Calculated properties

With vdW-DF-cx, we obtain for Ba3SiSe (P3m1) a computed smallest direct gap of 0.500 eV.
Calculations on AlBN2 (Pmma) with rVV10 (remark: doubtful) yield a hole mass (harmonic mean over directions) of 1.661 m_e.